Q: What does vdW-DF-cx give for TiSiO4 in Pmma (+2.25% biaxial strain in the (001) plane)?
A: The theoretical band gap is 3.34 eV.

Task: estimate the r²SCAN result for SnSi2GeO8 in C2 (+3.6% [010] uniaxial strain) (remark: without LO-TO splitting).
Answer: highest zone-center phonon 1102 cm-1

Task: estimate the SevenNet-l3i5 (machine-learned potential) result for PdCoOS in R3m.
Answer: lowest optical phonon at the zone centre (negative if imaginary) 69.76 cm⁻¹

Task: estimate the rev-vdW-DF2 result for ordered WS0.5Se1.5 in C2/m ([010], [100] shear strain component = +3%).
Answer: hole mass (harmonic mean over directions) 0.883 m_e, energy relative to the unstrained cell 1.029 meV/atom and shear stress 0.537 GPa

Q: What does PBEsol give for Pb2TiRuO6 (lead titanium ruthenium oxide) in P4/mmm?
A: The density is 9.107 g/cm³, the mean distance to the nearest neighbour is 2.107 Å, the lattice constant a is 3.900 Å, the lattice constant c is 7.904 Å and the mean distance from the Pb site to its 12 nearest neighbours is 2.770 Å.

Q: What does LDA give for CdZn3SSe3 in R3m?
A: The lowest optical phonon at the zone centre (negative if imaginary) is 56.60 cm⁻¹.

Task: estimate the LDA result for hexagonal Y2O3 in P-3m1 ((10-10) in-plane biaxial strain of +2%).
Answer: energy relative to the unstrained cell 4.948 meV/atom and mean in-plane stress, positive in tension 3.046 GPa

Task: estimate the PET-MAD-S 1.6 (machine-learned potential) result for TiSiC2 in P3m1.
Answer: lowest optical phonon at the zone centre (negative if imaginary) 122.4 cm⁻¹

Task: estimate the PBE result for HfV2TaN4 in P3m1 (on the lattice of HfTi2TaN4).
Answer: mean distance to the nearest neighbour 2.170 Å and mean distance from the V site to its 6 nearest neighbours 2.152 Å

Task: estimate the PET-OMAD-S (machine-learned potential) result for PbSnSTe in R3m.
Answer: bulk modulus 46 GPa

Task: estimate the SevenNet-l3i5 (machine-learned potential) result for DyBi2O4Br in P4/mmm.
Answer: formation energy -2.02 eV/atom

Q: What does PBE give for CrMnO4 in Cmmm (-1.5% uniaxial strain along [100])?
A: The density of states within about 0.2 eV of the Fermi level is 0.291 states/eV per atom, the spin polarisation near the Fermi level is -66.01 % and the largest spin moment on one atom is 2.386 μB.

Task: estimate the r²SCAN result for CaZnO2 (calcium zinc oxide) in R3m (R3m-ordered, unlike-pair fraction 38%).
Answer: energy relative to the R-3m order with 25% unlike pairs -4.948 meV/atom

Task: estimate the SCAN result for K3Cl2Br in P-3m1 ((0001) in-plane biaxial strain of +2%).
Answer: electron effective mass 0.39 m_e

Q: What does MACE-MPA-0 (machine-learned potential) give for TaW2 in Fmmm (+1.2% uniaxial strain along [001])?
A: The volume is 16.8 Å³/atom.

Q: What does PBEsol give for fcc Ag?
A: The elastic constant C44 is 53.59 GPa.
Experimentally, Ag (Fm-3m) has a C44 of 45.4 GPa (fcc, single crystal, 298 K, adiabatic).